HSE06 predicts that As on Si's site next to Mg on Si's site in alpha-quartz SiO2 [P3221] (remark: As_Si–Mg_Si(-3) has rearranged away from the named sites; the host may rearrange around As_Si–Mg_Si(-3); As_Si–Mg_Si(-3) may not be converged; shallow levels aren't counted) has a lowest stable net charge of -3 e. r²SCAN predicts that a random alloy of FePd0.25Ni0.75 [P4/mmm, no. 123] has a ΔH_mix of 20.6 meV atom⁻¹, a ΔH_mix/[x(1 − x)] of 0.220 eV per shared site, a spin magnetisation per atom of 1.76 μ_B/atom, a mass per unit volume of 8.88 g/cm^3 and a departure of the cell volume from Vegard's law (positive if larger) of 0.6 %. r²SCAN predicts that chlorine hopping between interstitial positions in GaN [P6_3mc, no. 186] (wurtzite, singly negative) has a ΔEm for migration in the (0 0 1) plane of 1.16 eV and a three-dimensional diffusion barrier (upper limit) of 1.52 eV. HSE06 predicts that a calcium antisite on the gallium site (CaGa) in monoclinic CaGa2O4 (site 4e at 0.3 0.1 0.89) has a (+/−) transition level above the valence band of 1.51 eV and a (+/−) transition level below the conduction band of 3.37 eV. r²SCAN gives the (11-1) niocalite Ca7NbSi4O17F surface (outermost layer a half layer of O, subsurface Ca) a mean specific surface energy of 1.01 J/m^2, an energy of filled surface states above the top of the valence band of 0.97 eV and a mean surface stress (fxx + fyy)/2 (tension positive) of 1.0 N/m. r2SCAN with HSE06 band edges predicts that a substitutional magnesium impurity at the indium site (MgIn) in beta-In2S3 (site 8e at 0 0.25 0.2) has a (0/−) acceptor level above the valence band of 0.53 eV and a (0/−) acceptor level below the conduction band of 1.33 eV. r²SCAN predicts that the (0001) V4GaC3 surface [P6_3/mmc, no. 194] (outermost layer V, subsurface C and, on the other side, outermost layer Ga, subsurface V) has a mean specific surface energy of 2.47 J/m^2 and a mean surface stress (fxx + fyy)/2 (tension positive) of 1.6 N/m. HSE06 gives SnGeS2 [Pm] a computed 1L band gap of 2.34 eV. r2SCAN+U gives the (010) SrAg2NiF6 surface [P2_1/c, no. 14] (outermost layer F, subsurface F and AgF) an energy of filled surface states above the top of the valence band of 0.30 eV and an isotropic part of the surface stress tensor (positive for tension) of 0.4 N/m. r²SCAN predicts that the (100) Y2Mn2B2C surface [C2/m, no. 12] (outermost layer a half layer of Y, subsurface C and, on the other side, outermost layer a half layer of Y, subsurface B) has a mean specific surface energy of 2.03 J/m^2 and a mean surface stress (fxx + fyy)/2 (tension positive) of 0.5 N/m. HSE06 predicts that a substitutional antimony impurity at the carbon site (SbC) in 3C-SiC [F-43m, no. 216] (remark: further charges may be stable) has a (+/0) donor level below the conduction band of 0.04 eV. r2SCAN+rVV10 gives La4C2Br5 [Immm] a computed energy gap of 0.00 eV.